First-principles data

At the DFT-PBE level, zinc-blende silicon carbide (remark: doubtful: it includes the strain energy of another functional's geometry) shows a ΔE (vs. P3m1 phase) of 0.21 meV per atom.